Simulation summary

| Formula | Space group | System | Method | Remark | Result |
|---|---|---|---|---|---|
| O interstitial in amorphous InGaZnO4 | - | at a site where it rests at charge 0 as a peroxide ion, with O bonded to Ga at 2.00 Å, Zn at 2.28 Å, and O bonded to Ga at 1.93 Å, Zn at 2.14 Å, In at 2.43 Å | DD-PBE0 | a learned potential made the glass; not checked against measurements, and a related check on crystals missed; a single hole may be bound too weakly; one site in one model; a lower form of another sort isn't counted | (0/−) defect level below the bottom of the conduction band 0.53 eV; (0/−) defect level above the top of the valence band 2.77 eV |
| trigonal Ni2Al3 | P-3m1, No. 164 | interstitial chlorine atom | r²SCAN + defect scattering theory | not checked against measurements; a host atom left its site as it relaxed | Tr(Δρ_0)/(3c) (c → 0) 38.5 μΩ cm per at.%; residual resistivity increase per at.% of defects along [100], dilute limit 31.3 μΩ cm per at.%; c-axis residual resistivity per atomic percent in the dilute limit 52.9 μΩ cm per at.% |
| single gas-phase pair of neutral C and Zr atoms | - | lowest potential curve found, separated-atom asymptote set to zero | scalar-relativistic r²SCAN | not checked against measurements | energy relative to the separated atoms at R = 0.4 Å 980.3 eV; energy relative to the separated atoms at R = 0.45 Å 709.3 eV; energy relative to the separated atoms at R = 0.5 Å 526.4 eV; energy relative to the separated atoms at R = 0.6 Å 306.2 eV |
| the aqueous oxidation of the Si-Si bond of Si(SiH3)(CH3)(OH)-SiH3 (a cluster model of silicon with carbon) by peracetic acid | - | 3 further explicit waters, etchant at 1 mol/L, multistep oxidation | ωB97M-V/C-PCM//B3LYP-D4 | this method missed its lab check | complexation free energy at 25 °C (reactant complex minus separated reactants) 28.2 kJ/mol; ΔG‡(TS1) vs. separated reactants (Si–O formation, 25 °C) 103.7 kJ/mol; ΔG_IM relative to the sum of the isolated reactants (adduct intermediate, T = 25 °C) 55.7 kJ/mol; G(TS2) − G(separated reactants) for Si–O bond making, Si–Si and O–O bond breaking and H transfer at 25 °C 96.1 kJ/mol; product-complex free energy at 25 °C, referenced to the free reactants -522.8 kJ/mol |
| gaseous Ru(CO)2(PH3) | - | name: dicarbonyl(phosphine)ruthenium | ωB97M-V//ωB97X-D3(BJ) | - | triplet energy relative to the singlet (without ZPE) 0.32 eV |
| bond-breaking step that turns adsorbed HN(CH3)2 into adsorbed N(CH3)2 plus hydrogen adatom on Ni/Si-terminated NiSi(111) | - | - | harmonic transition-state theory on RPBE//rev-vdW-DF2 | - | base-10 logarithm of the forward reaction rate constant in s⁻¹ at 200 °C 5.9; base-10 logarithm of the forward reaction rate constant in s⁻¹ at 300 °C 7.1; base-10 logarithm of the forward reaction rate constant in s⁻¹ at 400 °C 8.0; log10 of the reverse reaction rate per site in s⁻¹ at unit coverages and 300 °C 1.9; log10 of the reactive sticking coefficient at 300 °C -4.6 |
| NH2/NH-terminated β-Si3N4(0001) with 6.0 NH2 nm⁻² and 6.0 NH nm⁻² | - | N atom (in C9H17HfN2; bonded to 2 C and Hf; accepting an H bond from N; one of 2 alike) of the adsorbed product of the step N-H* + HfCp(NMe2)3 → N-Hf(C5H5)(NMe2)2* + HNMe2, coverage = 0.67/nm2 | HSE06 ΔSCF on r²SCAN+rVV10 geometries | its lab check passed, but had no case like this; the product may have lower forms | binding energy E_b of the nitrogen 1s level with respect to the vacuum level of the surface without adsorbates (calibrated to one measured line) 402.01 eV; ΔBE(N 1s) vs. the substrate peak 1.58 eV |
| gas-phase dissociative electron attachment e⁻ + W(OMe)3 → W(OMe)2 + OCH3⁻ | - | - | PBE0-D3(BJ)//ωB97X-D3(BJ) | not checked against measurements; a ground state's spin is unsure | thermodynamic threshold (T = 0 K) 2.18 eV |
| wurtzite-structure Al0.67Sc0.33N with 8.33% of its cation sites occupied by Ga | - | (0001) film, 0% epitaxial strain, one Al28Sc16Ga4N48 SQS supercell, single-domain state | GGA-PBEsol | the same calculation in r2SCAN+rVV10 missed its lab check | effective d33 of a film clamped by its substrate, along the film normal 13.66 pm/V |
| clean (110) surface of molybdenum | - | C atom (bonded to 3 H and C; one of 3 alike) of intact adsorbed tBuCOOH, coverage = 0.89/nm2 | PBEsol ΔSCF on r²SCAN+rVV10 geometries | not checked against measurements | core-level C 1s binding-energy shift (relative to C bonded to 3 H and C in gaseous tBuCOOH, after adding the adsorbate-free surface's work function) -1.24 eV |
| vitreous TiO2 | - | reaction Ti-O + H2O → Ti-OH + H-O of one molecule with one Ti-O bond, at a typical 1.92 Å bond making Ti–O–Ti angles of 97° and 155°, target Ti bonded to 6 O, leaving O to 3 Ti | r²SCAN+rVV10 | a learned potential made the glass; other bonds change too | zero-point correction ΔE_ZPE for the intact molecule adjacent to the bond before reaction (vs. isolated molecule and pristine glass) 0.10 eV |
| indium zinc oxide (amorphous, 2 In per 1 Zn) | - | In atom (neighbours O at 2.04, 2.18, 2.24 and 2.30 Å; H at 1.81 Å; nearest metal In at 3.31 Å; 1.81 Å from the defect) at an O vacancy holding one H (charge +1; as H on metal; the missing O was bonded to 3 In; nearest metals In at 1.8 Å, In at 2.1 Å, In at 3.5 Å, In at 3.6 Å and In at 3.6 Å) | HSE06 ΔSCF on r²SCAN geometries | not checked against measurements; a learned potential made the glass; includes a lasting rearrangement of the glass; without the cell's charged background, about 0.2 eV higher per unit of positive charge | XPS chemical shift ΔE_b of the In 3d level relative to its mean in the defect-free film 0.02 eV |
| the reaction Al(C2H5)F* → Al(C2H5)* + F* on Al/Rh-terminated RhAl(110) | - | - | harmonic transition-state theory on optB88-vdW//rev-vdW-DF2 | the same calculation in rev-vdW-DF2 missed its lab check on barriers | base-10 logarithm of the forward reaction rate constant in s⁻¹ at 200 °C 5.1; base-10 logarithm of the forward reaction rate constant in s⁻¹ at 300 °C 6.5; base-10 logarithm of the forward reaction rate constant in s⁻¹ at 400 °C 7.5; log10 of the reverse reaction rate per site in s⁻¹ at unit coverages and 300 °C 11.9 |
| wurtzite-structure AlN with 16.7% of its cation sites occupied by La | - | zero pressure, one Al40La8N48 SQS | DFT-LDA | the same calculation in r2SCAN+rVV10 missed its lab check | ordinary component of the high-frequency dielectric tensor, E ⊥ c 5.57; electronic dielectric constant along [0001] 5.69 |
| a free-standing (001) film of 6 cation layers cut from θ (C2/m) Al2O3 | - | indexed on a 11.8 × 2.9 × 5.6 Å cell, 2×1 cell, with 1 × (3 O replaced by 2 N) on each face per 34 Å² cell | r²SCAN+rVV10 | the same calculation in HSE06 missed its lab check; the k-mesh can miss a band edge | ionization energy (IE) from the bulk VBM to the mean vacuum level of the two faces 7.79 eV |
| monoclinic ZrO2 | P21/c | interstitial Cl | r²SCAN with HSE06 band edges | a lower state may be missing; a charge may not be stable | zero-phonon line energy E_ZPL for capture of an electron by the defect with charge 0 3.32 eV; reorganization energy for electron capture by the q = 0 defect 1.43 eV; mean energy of the phonons coupled to electron capture by a center of charge 0 49 meV; lower bound on the HR factor for electron capture at charge 0 29.0; classical energy barrier to non-radiative electron capture by the defect in charge state 0 0.62 eV; emission linewidth at 300 K for electron capture by the 0 charge state 0.73 eV |